Simulation summary

Tl2PtI6 [P4/mnc] was studied in r2SCAN+rVV10, where its reaction energy for release of solid iodine equals 0.29 eV per I atom and its mass of iodine liberated in step 1 relative to initial sample mass equals 37.2 %.
Cs2CaYI6 [No. 187] (species: I, start: crystal) was studied in DFT-r2SCAN (remark: the crystal is unstable), where its reaction energy for release of solid iodine equals 2.00 eV per I atom.
ZrIBr [No. 160] was studied in r2SCAN+D4 (remark: the crystal is unstable), where its reaction energy for release of solid iodine equals 1.36 eV per I atom.
Within r2SCAN+D4, La2TeI2 [R-3m] is found to have a reaction energy for release of solid iodine of 2.48 eV per I atom.
K2MgSbI [P4/nmm] was studied in optB86b-vdW (remark: the crystal is unstable), where its reaction energy for release of solid iodine equals 2.97 eV per I atom.
Within rev-vdW-DF2, CsTaI6 [R-3] (remark: the crystal is unstable) is found to have a reaction energy for release of solid iodine of 0.42 eV per I atom.
Within r2SCAN+rVV10, Ra3PtI4 [No. 176] (remark: the crystal is unstable) is found to have a reaction energy for release of solid iodine of 2.15 eV per I atom.
Within r2SCAN+rVV10, CsScI3 [No. 194] is found to have a reaction energy for release of solid iodine of 2.03 eV per I atom and a mass of iodine liberated in step 1 relative to initial sample mass of 45.4 %.
Within r2SCAN+rVV10, MgZrI4 [No. 156] (remark: the crystal is unstable) is found to have a reaction energy for release of solid iodine of 1.43 eV per I atom.
LiThI4 [No. 2] was studied in r2SCAN+rVV10 (remark: the crystal is unstable), where its reaction energy for release of solid iodine equals 1.69 eV per I atom.
Within r2SCAN+D4, YTeI [No. 59] (remark: the crystal is unstable) is found to have a reaction energy for release of solid iodine of 1.64 eV per I atom.
Nb3I7 [No. 2] was studied in r2SCAN+D4 (remark: the crystal is unstable), where its reaction energy for release of solid iodine equals 0.84 eV per I atom.